First-principles data

Formula, Symmetry, Functional, V/N [A^3/atom]
BiYNa2O4, P2/m, r2SCANh, 14.3
PtRu, P4/mmm, DFT (r2SCAN), 14.4